TaTi3Si3Ge (space group Pmm2, orthorhombic), +2.4% biaxial strain in the (001) plane, other dimensions held / PBEsol / electronic density of states near the Fermi level (within about 0.2 eV) 0.631 states/eV per atom / average in-plane stress (σ_xx + σ_yy)/2 (tensile > 0) 6.355 GPa
TlIn3SbBi3 (space group Amm2, orthorhombic) / MACE-MPA-0 (machine-learned potential) / volume per atom 31.0 A^3/atom
Ti3CN2 (space group C2/m) / r²SCAN / electronic density of states near the Fermi level (within about 0.4 eV) 0.343 states/eV per atom
HfWN2 (space group P-6, hexagonal) / r²SCAN / a 5.231 angstrom / lattice parameter c 5.827 angstrom / ρ 14.08 g/cm^3 / mean distance to the closest neighbouring atom 2.091 angstrom / shortest W–neighbor distance in the first coordination shell 2.009 angstrom / first-shell W bond distance (max.) 2.149 angstrom